{"formula": "OsSi", "sg": "Pm-3m", "case": "v_{Os}-C_{i} complex", "xc": "RPBE", "remark": "not checked against measurements", "E_f − E_f,min for C sites, Os-rich limit bounded by zero native defect formation energy [eV]": 2.03, "E_f − E_f,min for C sites, Si-rich limit bounded by zero native defect formation energy [eV]": 0.00, "E_f − E_f,min for C sites at mid-range chemical potentials [eV]": 0.15}
{"formula": "isolated slab with 6 metal-atom layers built from bulk antipolar Pbca ZrO2 in the (001) orientation", "case": "indexed on a 10.1 × 5.3 × 5.1 Å cell, bare, doped with 1 Si for Zr per 53 Å² cell, dopants in the outermost cation layer", "xc": "PBEsol on r2SCAN+rVV10 geometries", "remark": "not checked against measurements", "solution energy with α-cristobalite consumed and monoclinic ZrO2 released [eV per Si]": -0.329, "change in E_vac(dopant side) − E_vac(far side) due to doping [eV]": 0.28}
{"formula": "the reaction Al(CH3)2Cl* → Al(CH3)2* + Cl* on Al-terminated RuAl(100) precovered with 6.5 CH3 per nm²", "case": "1.07 nm² cell", "xc": "rev-vdW-DF2", "remark": "this method missed its lab check on clean surfaces' barriers; the saddle has no imaginary mode on a rigid slab; the layer rearranges into a higher form than its reference, and a lower one may exist; it binds differently on the clean surface", "ΔE_a,app (covered − clean), with gas-phase reference states [eV]": 1.81}
{"formula": "an O vacancy near the interface of amorphous SiO2 on amorphous InGaZnO4", "case": "0.7 Å into the amorphous InGaZnO4 from interface 2", "xc": "HSE06", "remark": "one site in one model; one charge is only metastable; the glass itself may hold the carrier; the defect moves or rebonds away from this site; a lower structure may be missing; this method missed its lab check", "defect level (+2/+1) above E_V of a-InGaZnO4 [eV]": 3.52, "defect level (+2/0) above E_V of a-InGaZnO4 [eV]": 3.24}
{"formula": "2-atom palladium cluster adsorbed on the α-cristobalite SiO2(101) surface bearing 2.4 trimethylsiloxy and 2.4 OH groups per nm²", "case": "unreacted with the surface", "xc": "rev-vdW-DF2", "remark": "the same calculation in r2SCAN+rVV10 missed its lab check; may include a change of the surface itself; an atom lies within the surface; rests on an intact structure that is metastable against reacting with the surface", "energy of the non-flat (heaped or upright) geometry referenced to the flat-lying geometry [eV]": 0.39}
{"formula": "rock-salt MgO", "case": "Pt_{Mg}, charge +1, spin 1/2, about D4h symmetry, nucleus: Pt with 6 O at 2.06 to 2.26 Å, part of the defect and with the most spin", "xc": "PBEsol on HSE06 geometries", "remark": "transition-metal guests' couplings missed their lab check; much of the isotropic part may be the PAW potential's error; the orbital term is left out, and may be large", "¹⁹⁵Pt isotropic hyperfine constant [MHz]": 55.9}
{"formula": "H-covered Ge(001)-2×1", "case": "reaction SiHCl3(g) + H* → SiHCl2* + HCl(g) (exchange with a surface group; the two bonds swap partners) at a surface Ge atom, 2.56 nm² cell", "xc": "RPBE//r2SCAN+rVV10", "remark": "not checked against measurements", "activation barrier relative to the adsorbed state [eV]": 1.93, "TS energy vs. separated reactants [eV]": 2.35, "reverse barrier from the adsorbed products [eV]": 1.29, "overall energy barrier including desorption (largest rise from any state to a later one) [eV]": 2.35}
{"formula": "the aqueous oxidation of the Si-H bond of Si(SiH3)3-H (a cluster model of silicon) by peracetic acid", "case": "3 further explicit waters, etchant at 1 mol/L, one-step oxidation", "xc": "PBE0-D3(BJ)/SMD//B3LYP-D4", "remark": "this method missed its lab check; the change with temperature is unreliable; another saddle is lower in this method", "log10 of the reaction rate per bond in 1/s from the Eyring equation at 80 °C with 1 M etchant": -7.1}
{"formula": "the reaction Ru(acac)2(CO)2* → Ru(CH3C(O)CHC(CH2)O)(acac)(CO)2* + H* on Ru(0001) precovered with 5.0 CH3 per nm²", "case": "1.59 nm² cell, acac: acetylacetonate", "xc": "rev-vdW-DF2", "remark": "this method missed its lab check on clean surfaces' barriers", "activation energy from the adsorbed reactant [eV]": 0.18, "ΔE_a,app (covered − clean), with gas-phase reference states [eV]": 1.48}
{"formula": "TaC", "sg": "Fm-3m", "case": "in shear on (001) along [110], other stresses relaxed", "xc": "RPBE", "remark": "past the first instability in r2SCAN", "shear force per unit deformed area at 21% shear strain [GPa]": 31.7, "shear force per unit deformed area at 24.5% shear strain [GPa]": 33.7, "shear force per unit deformed area at 25.7% shear strain [GPa]": 33.8, "shear force per unit deformed area at 28% shear strain [GPa]": 33.3, "shear force per unit deformed area at 31.5% shear strain [GPa]": 30.8}
{"formula": "aqueous acid attack by H3O⁺ on cluster-modeled SiGe (GeH2(OH)-SiH3) with hydrolytic Ge-Si bond rupture", "case": "3 further explicit waters, etchant at 1 mol/L, direct path with no adduct", "xc": "r2SCAN-D4/SMD//B3LYP-D4", "remark": "this method missed its lab check; probably too high, as the hydronium must stay beside the bond", "Gibbs free energy of the reactant complex relative to the separated reactants at 25 °C [kJ/mol]": 16.8, "free energy of activation for Ge–O bond formation with Ge–Si bond cleavage and 4 hydrogen transfers at 25 °C, measured from the isolated reactants [kJ/mol]": 181.0, "Gibbs free energy of the product complex relative to the separated reactants at 25 °C [kJ/mol]": 3.8}
{"formula": "aqueous-phase attack of the OH⁻ ion that cleaves the Si–N bond of Si(OH)3-NHSiH3 (a cluster representing silicon nitride)", "case": "6 further explicit waters, etchant at 1 mol/L, an alternative to the lowest path found, associative path", "xc": "PBE0-D3(BJ)/SMD//B3LYP-D4", "remark": "this method missed its lab check; ωB97M-V's Si-N barriers are far below those from measured etch rates", "Gibbs free energy barrier at 25 °C (largest rise from the reactants or any preceding minimum) [kJ/mol]": 65.3}
{"formula": "wurtzite GaN", "sg": "P6_3mc", "case": "v_{Ga}-Mn_{Ga} complex, in its lowest form at each charge", "xc": "HSE06", "remark": "the spin is unsure; not checked against measurements", "lowest principal value of the force dipole tensor at defect charge q = -1, Fermi level at the top of the valence band (positive when it dilates the crystal) [eV]": -1.3, "elastic dipole P_mid (intermediate eigenvalue, positive for outward expansion of the crystal), charge -1, E_F = VBM [eV]": 3.6, "highest principal component of the elastic dipole tensor, P_max (charge state -1, Fermi level at the valence band maximum, positive for expansion of the host) [eV]": 7.3}
{"formula": "α-Al2O3", "sg": "R-3c", "case": "Ga on Al's site next to a vacancy of Al, charge -2, spin 1/2, about C1 symmetry", "xc": "DD-PBE0 on HSE06 geometries", "N↑ − N↓ summed over all Al atoms [electrons]": -0.02, "N↑ − N↓ summed over all Ga atoms [electrons]": 0.00, "N↑ − N↓ summed over all O atoms [electrons]": 1.02}
{"formula": "ordered Hf0.5Zr0.5O2", "sg": "P2_1", "case": "Pt_{Hf}, an ordered alloy", "xc": "DD-RSH-CAM", "shortest Pt–O bond length, q = -1 [Å]": 2.01, "platinum displacement from the lattice site in the -1 charge state [Å]": 0.30, "shortest Pt–O bond length, q = -2 [Å]": 1.97, "platinum displacement from the lattice site in the -2 charge state [Å]": 0.92, "shortest Pt–O bond length, q = -4 [Å]": 2.00, "platinum displacement from the lattice site in the -4 charge state [Å]": 1.26}
{"formula": "Sn-substituted AlAs (F-43m, 3.12% Sn occupancy on the Al site, 6.8×10²⁰ cm⁻³)", "case": "periodic array of neutral dopants, at the undoped r2SCAN lattice, site symmetry -43m", "xc": "r2SCAN", "remark": "not checked against measurements", "average Sn nearest-neighbor distance [Å]": 2.626, "off-site displacement of the tin atom [Å]": 0.00, "mean nearest-neighbour distance at the substitution site in the pristine host [Å]": 2.459}
{"formula": "bixbyite In2O3", "sg": "Ia-3", "case": "Au on In's site, S6-symmetric In site, neutral, 1e20 defects/cm³", "xc": "PBEsol (partly with r2SCAN force constants) + T-matrix and Boltzmann transport", "remark": "the same calculation in r2SCAN missed its lab check", "reduction in lattice thermal conductivity at 300 K [%]": 12, "added lattice thermal resistivity Δ(1/κ_L) at 300 K [m K/kW]": 11}
{"formula": "gaseous RhBr3", "case": "name: rhodium tribromide", "xc": "binary-encounter-Bethe (BEB) theory on G0W0 levels//ωB97X-D3(BJ)", "remark": "not checked against measurements; a ground state's spin is unsure", "total electron-impact ionization cross section at 10 eV [Å²]": 0.0897, "total electron-impact ionization cross section at 12 eV [Å²]": 1.30, "total electron-impact ionization cross section at 15 eV [Å²]": 4.34, "total electron-impact ionization cross section at 20 eV [Å²]": 8.89, "total electron-impact ionization cross section at 30 eV [Å²]": 14.3, "total electron-impact ionization cross section at 50 eV [Å²]": 18.2}
{"formula": "amorphous In-Zn oxide (In:Zn = 2:1)", "case": "In atom (bonded to 4 O and 1 H; to 5 O without the defect; 1.92 Å from the defect) at an O vacancy holding one H (charge -1; as H on metal; the missing O was bonded to 2 In and 2 Zn; nearest metals Zn at 1.8 Å, In at 1.8 Å, Zn at 2.3 Å, In at 2.3 Å and Zn at 3.3 Å)", "xc": "r2SCAN", "remark": "such values missed their lab check, which had only other elements; a learned potential made the glass; the structure isn't a minimum in HSE06; it may ionize in a larger cell; metals trap two of the electrons, and in HSE06 such forms are almost never as stable as charge +1", "¹¹⁵In quadrupolar coupling constant C_Q [MHz]": 263, "electric-field-gradient (EFG) asymmetry η": 0.30}
{"formula": "monoclinic HfO2", "case": "v_{O}-N_{O} complex, on the O site with 4 Hf neighbours at a mean 2.20 Å and the O site with 4 Hf neighbours at a mean 2.20 Å, net spin 0 μB at charge -1 and 1 μB at charge -2, in a metastable form at charge -2", "xc": "r2SCAN", "remark": "the pair isn't bound at some charges; one charge would lose its carrier to a band; from an extrapolated curve; such values missed their lab check", "E(q = -2, R_eq of q = -1) − E(q = -2, R_eq of q = -2) [eV]": 0.56, "dimensionless Huang–Rhys coupling constant S for the defect relaxing in charge state -2 from its charge -1 geometry": 14}
{"formula": "AlN", "sg": "P6_3mc", "case": "knocked-on aluminum atom, wurtzite structure, bonded to 4 N, 192-atom cell at 0 K, kicked about 3° off [10-10], 59° from pointing at a bonded neighbour, on a line that passes 0.5 Å from the N atom 3.6 Å ahead", "xc": "r2SCAN molecular dynamics", "greatest distance of the primary recoil atom from its original site for an initial kinetic energy of 97.2 eV [Å]": 5.07, "greatest distance of the primary recoil atom from its original site for an initial kinetic energy of 106 eV [Å]": 5.35}
{"formula": "V-doped 4H-SiC (P6₃mc, 3.0×10²¹ cm⁻³, 6.25% of Si sites substituted)", "case": "periodic array of neutral dopants, site beside 4 C (quasi-cubic), at the undoped r2SCAN lattice, no spin-orbit coupling", "xc": "r2SCAN", "remark": "not checked against measurements", "band centre of the minority-spin V d states in the conduction band above the VBM [eV]": 3.44, "lower edge of the minority-spin V d resonance in the conduction band relative to the valence band maximum [eV]": 2.61, "top of the minority-spin V d level in the conduction band above the valence band edge [eV]": 5.59, "occupied fraction of the V d-derived minority-spin level inside the conduction band [%]": 0.0, "share on V of the minority-spin V d level in the conduction band [%]": 65}
{"formula": "a-InGaZnO4 cooled at a rate of 3 × 10¹² K/s", "case": "O atom (bonded to 3 In and 1 Ga at 2.04 to 2.36 Å), defect-free, quenched sample 6", "xc": "r2SCAN", "remark": "such values missed their lab check; a learned potential made the glass", "¹⁷O quadrupole coupling C_Q (eQV_zz/h) [MHz]": 1.33, "electric-field-gradient (EFG) asymmetry η": 0.66}
{"formula": "interfacial N dangling bond backed by three Ga, with F added, in Si3N4 on the polar faces of GaN", "case": "1.1 Å into the GaN from interface 2, the N face, (000-1), of GaN against Si3N4", "xc": "HSE06", "remark": "one site in one model; the site was built around H, so may be tight; a lower structure may be missing; the passivant doesn't stay bonded at the defect; the defect moves or rebonds away from this site; its depth differs with its charge; not checked against measurements", "E_b(F) at constant q = -1 (vs. free F atom, E_b > 0 means bound) [eV]": 3.07, "energy released on binding a free F atom with the Fermi level in the middle of the GaN band gap [eV]": 3.07, "F binding energy E_b (free-atom reference, positive if bound, E_F at the GaN CBM) [eV]": 4.57}
{"formula": "clean GaAs(110)", "case": "surface Ga atom (bonded to 3 As, and to I of the adsorbate; 0.2 Å below the adsorbate-free surface's top heavy atom) beside reacted SiH2I2 (split into H2ISi (on As) and I (on Ga)), coverage 0.74 per nm²", "xc": "r2SCAN ΔSCF on r2SCAN+rVV10 geometries", "remark": "its lab check passed, but had no case like this; its calibration, in a metal, may not carry over; other products may be lower", "Ga 2p3/2 core ionization energy (relative to the vacuum level of the surface with no adsorbate, calibrated using one experimental peak) [eV]": 1122.01}
{"formula": "surface reaction NH* + O* → OH* + N* on the Hf/N-terminated HfN(100) surface", "xc": "optB88-vdW//rev-vdW-DF2", "remark": "not checked against measurements", "reaction energy for separately adsorbed reactants and products [eV]": 0.84}
{"formula": "the reaction Rh(CH2CHCH2)(CO)2* + O* → Rh(CH2CHCH)(CO)2* + OH* on Rh(100)", "xc": "harmonic transition-state theory on r2SCAN+rVV10//rev-vdW-DF2", "remark": "the same calculation in rev-vdW-DF2 missed its lab check on barriers", "log10 of the forward rate constant in site⁻¹ s⁻¹ at 200 °C and unit coverages": 4.0, "log10 of the forward rate constant in site⁻¹ s⁻¹ at 300 °C and unit coverages": 5.5, "log10 of the forward rate constant in site⁻¹ s⁻¹ at 400 °C and unit coverages": 6.5, "base-10 logarithm of the per-site reverse rate constant in s⁻¹ at 300 °C and unit coverages": 3.3}
{"formula": "clean β-Ga2O3(010)", "case": "reaction TiCl4 → TiCl3* + Cl* (dissociative adsorption), 1.37 nm² cell", "xc": "r2SCAN+rVV10", "remark": "not checked against measurements; other bonds change too", "reaction energy ΔE, separated reactants → product [eV]": -3.92}
{"formula": "F interstitial in amorphous In-Ga-Zn-O (In:Ga:Zn = 3:1:2)", "case": "at a site where it rests at charge -1 as a fluoride ion, with F bonded to In at 2.18 Å, Ga at 2.32 Å, In at 2.34 Å, Zn at 2.50 Å, Fermi level at the conduction band minimum, against ½F2", "xc": "HSE06 (relaxed in HSE06)", "remark": "a learned potential made the glass; not checked against measurements; one site in one model", "E^f (q = -1) [eV]": -2.77}
{"formula": "a Si vacancy near the interface of nitrided SiO2 on the polar faces of 4H-SiC", "case": "3.2 Å into the 4H-SiC from interface 1, the Si face, (0001), of 4H-SiC against nitrided SiO2", "xc": "HSE06", "remark": "one site in one model; a metastable level; this method missed its lab check", "E_t − E_v (-1/-2), 4H-SiC [eV]": 2.10}
{"formula": "a 4-atom Sn cluster on a free monolayer of MoS2, with one top S in 16 missing", "case": "lowest form found, unreacted with the surface", "xc": "HSE06+D3(BJ)//r2SCAN+rVV10", "remark": "the same calculation in r2SCAN+rVV10 missed its lab check; each separated part has a vacancy of its own; the flat form isn't level", "energy gain per atom on clustering of isolated adatoms (positive if clustering is favorable) [eV]": -0.69, "dissociation energy into adsorbed 2-atom and 2-atom clusters [eV]": -1.12}
{"formula": "reactant complex of the gas-phase abstraction ScCp2Cl + SiH3 → ScCp2 + SiH3Cl", "case": "doublet", "xc": "PW6B95-D3(BJ)//ωB97X-D3(BJ)", "remark": "not checked against measurements", "298 K enthalpy referenced to the isolated reactants [kJ/mol]": -50.8}